First-principles data

compound & space group & case & theory & result \\
\hline
NbPt8 & I4/mmm & (001) surface, 3.9 Å film & DFT-HSE06 & theoretical E$_{gap}$ 0.00 eV \\
Sr$_{2}$CuSi & R3m & Ca$_{\mathrm{Sr}}$ defect (site 2 of 2), 1 in 26 & DFT-HSE06 & N(E) within ~0.4 eV of E$_{F}$ 0.528 states/eV per atom \\
A15 Cr$_{3}$Ge & - & Mn$_{\mathrm{Ge}}$ defect, 1 in 8 & DFT-PBEsol & N(E) within ~0.4 eV of E$_{F}$ 0.818 states/eV per atom; spin polarisation of the electronic states near the Fermi level 1.94 %; maximum local spin moment 1.408 μB \\
La$_{6}$In$_{2}$Sb & - & (10$\bar{1}$0)-oriented slab, about 8 Å thick (on the ordered crystal's own axes), with Al for the outermost In & DFT-PBEsol & electron work function 3.07 eV \\